Calculated properties

According to PET-OMat-S (machine-learned potential), NbTaGe (P4/nmm) has a lowest optical phonon at the zone centre (negative if imaginary) of 74.85 cm⁻¹.